Computed values

Within r²SCAN, zirconium ruthenium silicide (Zr4RuSi4) in C2/m, #12 (strained +1.2% in shear between [010] and [001]) is found to have an average nearest-neighbor distance ⟨d_NN⟩ of 2.551 angstrom, a distance from ruthenium to the closest atom in its first coordination shell of 2.379 angstrom and a maximum distance from Ru to its first-shell neighbors of 2.398 angstrom.

Within DFT-LDA, the Ti-Sn compound Ti3Sn in Pm-3m, #221 is found to have a heat of formation of -0.33 eV per atom.

Within DSH, gallium aluminum arsenide (GaAl4As5) in I-4m2, #119 is found to have a calculated minimum direct band gap of 2.353 eV.

Within AM05, CsTaCl3 in P63/mmc (remark: doubtful: the k-mesh, or the interpolation on it, may be too coarse) is found to have a N(E) within ~0.2 eV of E_F of 0.347 states/eV per atom.

Within GGA-PBEsol, sodium plutonium chloride (Na2PuCl6) in C2/m, #12 (remark: without LO-TO splitting) is found to have a highest optical phonon frequency at Γ of 287 cm^-1.

Within HSE06+D3(BJ), ScHSSe in Cmc21, #36 ((010)-plane biaxial strain: +1%) is found to have a calculated energy band gap of 1.99 eV.

the Ru-Mn-Pt-Ni compound RuMnPt3Ni in P4mm, #99 (under 2 GPa) was studied in r²SCAN (remark: doubtful), where its V/N equals 14.0 Å3/atom.

Within rigid-ion Morse (force field), Zr3GeO8 in I-42m, #121 (strained +3.6% in shear between [001] and [110]) is found to have a ΔE vs. the undeformed cell of -2.893 meV atom⁻¹ and a τ of -1.136 GPa.

Within GGA-PBEsol, the Ti-Ta-Cu-Pt compound TiTaCu5Pt in Pmm2, #25 ((001) plane strained biaxially by -3.6%, remaining dimensions unchanged) is found to have a N(E) within ~0.2 eV of E_F of 0.628 states/eV per atom, a ΔE vs. the undeformed cell of 46.88 meV atom⁻¹ and a mean biaxial stress (tension positive) of -17.22 GPa.

Within r²SCAN, AuAgF5 in P-1 is found to have a N(E) within ~0.2 eV of E_F of 0.099 states/eV per atom.

Within MEAM (force field), MnFe6Co in P4/mmm is found to have a lowest zone-centre optic mode frequency (negative when imaginary) of 88.75 cm^-1.

La2MgSiO6 in R-3, #148 was studied in MACE-MPA-0 (machine-learned potential), where its heat of formation equals -3.30 eV per atom.

Within SG4, MgCdSeTe in R3m, #160 is found to have a heat of formation of -0.69 eV per atom.

BeRb4AsP in R3m, #160 was studied in r²SCAN, where its heat of formation equals -0.51 eV per atom.

Within HSE06+D3(BJ), Zr3S5Te in P3m1, #156 (remark: doubtful: it includes the strain energy of another functional's geometry) is found to have a heat of formation of -1.69 eV per atom.

manganese aluminum telluride (Mn3AlTe6) in Pm, #6 (under 1.5 GPa) was studied in DFT-LDA, where its N(E) within ~0.2 eV of E_F equals 0.545 states/eV per atom, its spin polarisation near the Fermi level equals -27.69 % and its maximum local spin moment equals 3.154 μ_B.

Within AM05+SOC, the Fe-Au-Bi compound FeAuBi4 in P2/m, #10 (using the FeAuSb4 cell parameters) is found to have a N(E) within ~0.2 eV of E_F of 0.473 states/eV per atom.

Within GGA-PBEsol, FeCo4Cu3 in Pmmm is found to have a V/N of 10.9 Å3/atom.

delafossite YCuO2 in R-3m (+2% biaxial strain in the (0001) plane) was studied in r²SCAN (remark: doubtful), where its hole eff. mass (directional harmonic avg.) equals 2.709 m₀.

Within r²SCAN, manganese titanium fluoride (MnTiF6) in P-1, #2 ((010)-plane biaxial strain: -2%) is found to have a V/N of 13.1 Å3/atom.

Within HSE, C2BiO3 in C2/m, #12 is found to have a calculated minimum direct band gap of 3.777 eV.

Within PBEsol+U, MnGa2Se4 in I-4 (spins up-up-down-down) is found to have a net magnetization of 0.00 μB per atom.

Within GGA-PBEsol, TiRuO3 in R3c is found to have a V/N of 10.0 Å3/atom.

alpha-Mg2C3 (under 12 GPa) was studied in AM05, where its onset of the high-absorption region (α ≥ 10/μm) equals 3.037 eV, its optical reflectance for 589 nm light equals 23.80 %, its n at 589 nm equals 2.905, its k at 589 nm equals 0.000, its n at 193 nm equals 1.617 and its k at 193 nm equals 0.808.

Within PBEsol+SOC, the U-Cu-Sn compound UCuSn in P63/mmc, #194 ((0001) plane strained biaxially by +3%, remaining dimensions unchanged) is found to have a net magnetization of 0.79 μB per atom.

Within TASK, YbFCl in P4/nmm (at 12 GPa) is found to have an effective mass of electrons of 0.44 m₀.

C12H24MnN6O2S4 in P21/c, #14 (under 4 GPa) was studied in r2SCAN+D3(BJ) (remark: without LO-TO splitting), where its highest optical phonon frequency at Γ equals 3488 cm^-1.

Within PET-OMat-S (machine-learned potential), the V-Ir compound V2Ir in I4/mmm, #139 is found to have a G_VRH of 77.65 GPa, an E_Hill of 209.2 GPa, an elastic modulus C11 of 288.8 GPa, an elastic modulus C12 of 220.5 GPa, an elastic modulus C13 of 167.6 GPa and an elastic modulus C33 of 361.8 GPa.

Within PBE0, B5AlN4P2 in R3, #146 ((0001)-plane biaxial strain: -0.5%) is found to have a calculated minimum direct band gap of 4.291 eV.

Within GGA-PBEsol, BaPbCoGe2 in I4mm (on the lattice of BaPbRhGe2) is found to have a N(E) within ~0.2 eV of E_F of 0.592 states/eV per atom.

Within HSE, LiNbIrAl in P-42m (+0.8% biaxial strain in the (100) plane) is found to have a N(E) within ~0.4 eV of E_F of 0.130 states/eV per atom, a ΔE vs. the undeformed cell of 1.596 meV atom⁻¹ and a mean biaxial stress (tension positive) of 2.177 GPa.

Within HSE, CaInSb in P63/mmc (at 2 GPa) is found to have a V/N of 27.9 Å3/atom.